Simulation summary

| Compound | Symmetry | Theory | Energy of formation [eV/atom] |
|---|---|---|---|
| AuPSe | R-3 | r2SCAN meta-GGA | -0.06 |
| Cl$_2$Hg$_3$Te$_2$ | I2$_1$3 | HSE06+D3 | -0.52 |
| Cs$_8$Fe$_2$O$_3$Te$_4$ | P-3m1 | r²SCAN+rVV10 | -1.36 |
| Dy$_4$N$_2$Se$_3$ | C2/m | r2SCAN meta-GGA | -2.13 |